DFT results

[WC] tetragonal Al6NbW [P4/mmm, No. 123], aluminum-site zinc (next to 8 Al and 4 W), 8.33% Zn doping: average DOS within approximately ±0.4 eV of the Fermi level = 0.333 states/eV per atom
[PBEsol] Ta3Pb [Pm-3n] (remark: doubtful): average DOS within approximately ±0.4 eV of the Fermi level = 0.879 states/eV per atom
[revPBE] MnTe2 [Pa-3]: average DOS within approximately ±0.4 eV of the Fermi level = 0.674 states/eV per atom, spin polarization near the Fermi level = -16.00 %, largest atomic spin magnetic moment = 3.381 μB; vs measured: ordered moment 5 μB (pyrite, for Mn)
[r2SCAN] IrCoGeSi [P21], neutral Ge-on-Si antisite, 32-atom cell: average DOS within approximately ±0.4 eV of the Fermi level = 0.410 states/eV per atom
[MS2] monoclinic ordered Sn0.2Ge0.4Si0.4 [Cm, No. 8]: average DOS within approximately ±0.4 eV of the Fermi level = 0.078 states/eV per atom
[LDA] cubic Br3GaLa3 [Pm-3m, No. 221]: average DOS within approximately ±0.4 eV of the Fermi level = 0.306 states/eV per atom
[MS2] cubic Al2CoRu [Fm-3m, No. 225] (remark: doubtful): average DOS within approximately ±0.4 eV of the Fermi level = 0.330 states/eV per atom
[LDA] rhombohedral AgAl [R-3m, No. 166]: average DOS within approximately ±0.4 eV of the Fermi level = 0.330 states/eV per atom
[r2SCAN] NbGe3 [Pm-3n]: average DOS within approximately ±0.4 eV of the Fermi level = 0.880 states/eV per atom
[r2SCAN+D3(BJ)] trigonal Mo2SSe7Ta2 [P3m1, No. 156], selenium-site arsenic (site 4 of 7), 14.3% As doping (remark: doubtful): average DOS within approximately ±0.4 eV of the Fermi level = 0.512 states/eV per atom
[PBE] hexagonal HfOs2 [P63/mmc, No. 194], hafnium-site tantalum, site fraction 1/12: average DOS within approximately ±0.4 eV of the Fermi level = 0.889 states/eV per atom
[PBE] trigonal C2Mo3N2Nb [P3m1, No. 156], +1.2% biaxial strain in the (0001) plane: average DOS within approximately ±0.4 eV of the Fermi level = 0.314 states/eV per atom
[optB88-vdW] trigonal Hf4S2Se3Te3 [P3m1, No. 156]: average DOS within approximately ±0.4 eV of the Fermi level = 0.196 states/eV per atom
[r2SCAN] IrO2 [P42/mnm]: average DOS within approximately ±0.4 eV of the Fermi level = 0.489 states/eV per atom
[PBE] trigonal ordered Si0.5Ge0.25Sn0.25 [P3m1, No. 156] (remark: doubtful: the average over energy may be far from the value at the Fermi level itself, and can even change the other way): average DOS within approximately ±0.4 eV of the Fermi level = 0.135 states/eV per atom
[WC] Au3CuSn4 [P2/m]: average DOS within approximately ±0.4 eV of the Fermi level = 0.343 states/eV per atom
[PBE] orthorhombic ordered Hf0.75Zr0.25Al3 [Amm2, No. 38] (remark: doubtful: it relaxed to a cell whose proportions differ from the given one's by over 8%): average DOS within approximately ±0.4 eV of the Fermi level = 0.264 states/eV per atom, energy of mixing ΔE_mix (reference states: ZrAl3 and HfAl3, both in space group I4/mmm) = 0.036 meV atom⁻¹
[r2SCAN] NiZnSe2 [R-3m], In substituting for Zn, under -1.6% of biaxial strain in the (0001) plane ({111} on the underlying cubic axes), 1 in 7: average DOS within approximately ±0.4 eV of the Fermi level = 0.607 states/eV per atom
[PBE+D3(BJ)] trigonal CGe3Si2 [P3m1, No. 156], silicon-site antimony (next to 4 Ge), site fraction 1/8: average DOS within approximately ±0.4 eV of the Fermi level = 0.140 states/eV per atom
[LDA] rhombohedral CNTi2 [R-3m, No. 166], neutral nitrogen-on-carbon antisite, 32-atom host supercell: average DOS within approximately ±0.4 eV of the Fermi level = 0.326 states/eV per atom
[WC] trigonal C4NbSi3 [P3m1, No. 156], niobium-site gallium, site fraction 1/4: average DOS within approximately ±0.4 eV of the Fermi level = 0.151 states/eV per atom
[PBE+D3(BJ)] monoclinic ordered K4Sb2.5P0.5 [Cm, No. 8]: average DOS within approximately ±0.4 eV of the Fermi level = 0.316 states/eV per atom, energy of mixing ΔE_mix (reference states: K4Sb3 and K4P3, both in space group Cmcm) = 17.75 meV atom⁻¹
[r2SCAN+rVV10] orthorhombic MoNb2Se8W [Pmm2, No. 25], neutral selenium vacancy defect (next to 2 Mo and 1 Nb), 24-atom host supercell: average DOS within approximately ±0.4 eV of the Fermi level = 0.400 states/eV per atom
[PBEsol] tetragonal HfN2Ta2Zr [P4mm, No. 99], neutral tantalum-on-hafnium antisite, 24-atom host supercell: average DOS within approximately ±0.4 eV of the Fermi level = 0.551 states/eV per atom
[PBEsol] hexagonal BaCuP [P63/mmc, No. 194], phosphorus-site germanium, site fraction 1/8: average DOS within approximately ±0.4 eV of the Fermi level = 0.295 states/eV per atom
[r2SCAN+rVV10] trigonal C2N3Nb3W2 [P3m1, No. 156], neutral oxygen interstitial defect, 40-atom host supercell: average DOS within approximately ±0.4 eV of the Fermi level = 0.149 states/eV per atom
[PBEsol] trigonal Co2NiSi6 [P-3m1, No. 164]: average DOS within approximately ±0.4 eV of the Fermi level = 0.227 states/eV per atom
[r2SCAN] monoclinic HfN6Zr5 [C2/m, No. 12]: average DOS within approximately ±0.4 eV of the Fermi level = 0.306 states/eV per atom
[PBEsol] NbWMo2S8 [P1] (remark: doubtful): average DOS within approximately ±0.4 eV of the Fermi level = 0.227 states/eV per atom
[PW91] rock-salt ZrN [Fm-3m], Pb substituting for Zr, 1 in 16 (remark: doubtful: the k-mesh, or the interpolation on it, may be too coarse): average DOS within approximately ±0.4 eV of the Fermi level = 0.310 states/eV per atom
[LDA] AlNTi2 MAX phase, aluminum-site gallium, 12.5% Ga doping: average DOS within approximately ±0.4 eV of the Fermi level = 0.446 states/eV per atom
[LDA] trigonal MoPtSe3Te [P3m1, No. 156], neutral molybdenum vacancy defect, 24-atom host supercell: average DOS within approximately ±0.4 eV of the Fermi level = 0.721 states/eV per atom